Simulation summary

| formula | case | method | remark | result | lab value |
|---|---|---|---|---|---|
| PtGe(001) [Pnma] deposited on Cu<sub>2</sub>CdSiTe<sub>4</sub>(103) [I-42m] | - | r²SCAN+rVV10 with HSE06 band edges | this method failed a lab check: a barrier's change between two metals on one substrate | n-SBH 0.78 eV; p-SBH 0.36 eV | - |
| ZrSi<sub>2</sub>–Si(001) interface, with Pt segregated at the interface | - | r²SCAN with HSE06 band edges | this method failed its lab check | n-SBH 0.30 eV; p-SBH 0.82 eV | - |
| GaN/Si<sub>0.8</sub>Ga<sub>0.2</sub>O<sub>1.9</sub> interface | - | r²SCAN with hybrid band edges | a learned potential made the glass; this method failed a lab check: barrier for electrons | electron tunneling barrier 2.842 eV | - |
| Fe<sub>2</sub>B–6H-SiC(0001) interface | - | r²SCAN with HSE06 band edges | this method failed its lab check | n-SBH 0.86 eV; p-SBH 2.05 eV | - |
| film of Co(0001) on Ta<sub>2</sub>O<sub>5</sub>(111) | - | r²SCAN+rVV10 with HSE06 band edges | - | n-SBH 1.15 eV | - |
| R-3m Y2C(0001) on Pbcn MgNb2O6(100) | - | r²SCAN+rVV10 with HSE06 band edges | this method failed a lab check: a barrier's change between two metals on one substrate | n-SBH 0.80 eV; p-SBH 4.38 eV | - |
| PtTe on CdZnTe2(110) | - | r²SCAN with HSE06 band edges | this method failed its lab check | n-SBH 0.76 eV; p-SBH 0.71 eV | - |
| Hf<sub>2</sub>Pd–AlGaN<sub>2</sub>(10-10) interface | - | r²SCAN with HSE06 band edges | this method failed its lab check | n-SBH 1.03 eV; p-SBH 3.15 eV | - |
| SrAg<sub>5</sub>(10-10) [P6/mmm] deposited on BaSb<sub>2</sub>O<sub>6</sub>(11-20) [P-31m] | - | r²SCAN+rVV10 with HSE06 band edges | this method failed a lab check: a barrier's change between two metals on one substrate | n-SBH 1.42 eV; p-SBH 3.44 eV | - |
| NiSi–SiGe(001) interface | - | r²SCAN with HSE06 band edges | - | n-SBH 0.70 eV; p-SBH 0.33 eV | - |
| ZrB2 on β-Ga2O3(001) | - | r²SCAN with HSE06 band edges | this method failed its lab check | n-SBH 0.29 eV; p-SBH 3.89 eV | - |
| NbP(001) [I4<sub>1</sub>md] deposited on YN(100) [Fm-3m] | - | r²SCAN+rVV10 with HSE06 band edges | this method failed a lab check: a barrier's change between two metals on one substrate | n-SBH 0.21 eV; p-SBH 0.86 eV | - |
| AuSn<sub>4</sub>(001) [Ccce] deposited on BaTiSi<sub>3</sub>O<sub>9</sub>(0001) [P-6c2] | - | r²SCAN+rVV10 with HSE06 band edges | this method failed a lab check: a barrier's change between two metals on one substrate | n-SBH 1.32 eV; p-SBH 3.75 eV | - |
| film of Al(111) on β-gallia-type Ga<sub>2</sub>O<sub>3</sub>(010) | - | r²SCAN+rVV10 with HSE06 band edges | - | n-SBH 0.53 eV | - |
| CuGa<sub>2</sub>–AlAs(001) interface | - | r²SCAN with HSE06 band edges | this method failed its lab check | n-SBH 0.90 eV; p-SBH 1.10 eV | - |
| Ir(110) [Fm-3m] deposited on Ga<sub>2</sub>AsP(100) [P-4m2] [zincblende (110)] | - | r²SCAN+rVV10 with HSE06 band edges | this method failed a lab check: a barrier's change between two metals on one substrate | n-SBH 0.95 eV; p-SBH 0.81 eV | - |
| film of Zn(0001) on baddeleyite-type ZrO<sub>2</sub>(111) | - | r²SCAN+rVV10 with HSE06 band edges | - | n-SBH 1.21 eV | - |
| SiGe/Si<sub>0.8</sub>Sr<sub>0.2</sub>O<sub>1.8</sub> interface | - | r²SCAN with hybrid band edges | a learned potential made the glass; this method failed its lab check | electron tunneling barrier 3.106 eV; hole tunneling barrier 4.207 eV | - |
| YIr–Si(001) interface | - | r²SCAN with HSE06 band edges | this method failed its lab check | n-SBH 0.31 eV; p-SBH 0.81 eV | - |
| WRh3 on BP(001) | - | r²SCAN with HSE06 band edges | this method failed its lab check | n-SBH 1.16 eV; p-SBH 0.78 eV | - |
| NbAu2 on In2AsP(001) | - | r²SCAN with HSE06 band edges | this method failed its lab check | n-SBH -0.02 eV; p-SBH 0.77 eV | - |
| NiSi–Si(110) interface, with Sc segregated at the interface | - | r²SCAN with HSE06 band edges | this method failed its lab check | n-SBH 0.39 eV; p-SBH 0.73 eV | - |
| the interface of CoSi(001) on Si(001) | - | HSE06 | an idealized interface; the same calculation in r2SCAN failed its lab check | Schottky barrier height for electrons, φ<sub>Bn</sub> 0.70 eV; Φ<sub>Bp</sub> 0.45 eV | - |
| Sb(01-15) [R-3m] deposited on BaSrTi<sub>2</sub>O<sub>6</sub>(110) [I4mm] [perovskite (100)] | - | r²SCAN+rVV10 with HSE06 band edges | this method failed a lab check: a barrier's change between two metals on one substrate | n-SBH 0.50 eV; p-SBH 2.81 eV | - |
| Pt<sub>2</sub>Si(100) [I4/mmm] deposited on CaTe(100) [Fm-3m] | - | r²SCAN+rVV10 with HSE06 band edges | this method failed a lab check: a barrier's change between two metals on one substrate | n-SBH 0.85 eV; p-SBH 1.17 eV | - |
| ZrGe<sub>2</sub>–ZnTe(001) interface | - | r²SCAN with HSE06 band edges | this method failed a lab check: a barrier's change between two contacts on one III–V crystal; this method failed a lab check: a barrier's change between two nitrides or other such compounds on Si or Ge | n-SBH 0.98 eV; p-SBH 0.98 eV | - |
| CoSi(001) contact to Si(001) with arsenic substituted for silicon at the interface | 1.35×10¹⁴ atoms/cm² | r2SCAN | a nearly equal site gives another shift; an idealized interface; this method failed its lab check | Schottky barrier height for electrons, φ<sub>Bn</sub> 0.33 eV; Φ<sub>Bp</sub> 0.44 eV | - |
| O as an interstitial at the interface of NiGe(101) on Ge(111) | 1.79×10¹⁴ per cm² | HSE06 | another sort of site lies lower; an idealized interface; the same calculation in r2SCAN failed its lab check | Schottky barrier height for electrons, φ<sub>Bn</sub> 0.55 eV; Φ<sub>Bp</sub> 0.20 eV | - |
| Au(111) on ZrO2(210) (polar orthorhombic hafnia structure) | - | r²SCAN+rVV10 with HSE06 band edges | - | n-SBH 2.80 eV | Au on ZrO2: Schottky barrier for electrons 3.5 eV (ALD film on (100) Si, internal photoemission) |
| BaNb<sub>7</sub>O<sub>9</sub>(001) [P4/mmm] deposited on NbBO<sub>4</sub>(110) [I4<sub>1</sub>/amd] | - | r²SCAN+rVV10 with HSE06 band edges | this method failed a lab check: a barrier's change between two metals on one substrate | n-SBH 0.37 eV; p-SBH 3.93 eV | - |
| CuAl<sub>2</sub>(101) [I4/mcm] deposited on Cu<sub>2</sub>CdSnTe<sub>4</sub>(103) [I-42m] | - | r²SCAN+rVV10 with HSE06 band edges | this method failed a lab check: a barrier's change between two metals on one substrate | n-SBH 0.22 eV; p-SBH 0.29 eV | - |
| Cu interstitial defect at the TiSi<sub>2</sub> (C54)(111) / Si(001) interface | 1.12×10¹⁴ atoms/cm² | HSE06 | another sort of site lies lower; an idealized interface; the same calculation in r2SCAN failed its lab check | Schottky barrier height for electrons, φ<sub>Bn</sub> 0.58 eV; Φ<sub>Bp</sub> 0.57 eV | - |